DFT results

Within PBE, a (10-10) film of ZrN (about 8 Å thick, with Hf for the outermost Zr) is found to have a vacuum work function of 3.7 eV.

Within PET-OMat-S (machine-learned potential), the Ag_Ir defect (site 2 of 2) in tetragonal Ir3 Pa1 (No. 123) (under +2.4% of biaxial strain in the (001) plane, 1 in 24) is found to have an energy of substitution of 1.5 eV.

The (001) surface of Ni (Fm-3m) (5.2 Å film) was studied in LDA, where its DOS within ~0.2 eV of EF equals 1.553 states/eV per atom, its spin polarization P close to the Fermi level equals -77.69 % and its max. atomic spin moment ms equals 0.742 μ_B.

Within PBE, the C_N defect in tetragonal N1 Zr2 (No. 136) (1 in 8) is found to have a DOS within ~0.4 eV of EF of 0.518 states/eV per atom.

Within rev-vdW-DF2, tetragonal Pb1 Pd1 Ru1 Zn1 (110) (No. 99) (6.8 Å film) is found to have a DOS within ~0.2 eV of EF of 0.718 states/eV per atom.

Within WC, the (001) surface of TiWAl (Fmm2) (14.0 Å film) (remark: doubtful: it includes the strain energy of another functional's geometry) is found to have a surface energy γ of 2.4 J/m².

Within PBE, PtNiSi (I-4m2) is found to have a DOS within ~0.4 eV of EF of 0.435 states/eV per atom.

Within r2SCAN+D3(BJ), Hf substituting for Ta (8-fold site) in Ta2Se (P4/nmm) (1 in 16) is found to have a DOS within ~0.4 eV of EF of 0.452 states/eV per atom.